Simulation summary

1. monoclinic BiSbSeTe2 (#8), neutral missing antimony atom (v_Sb) (site 1 of 2), 30-atom cell, from the pure elements: DFT-LDA (remark: doubtful: it includes the strain energy of another functional's geometry) E_f 2.16 eV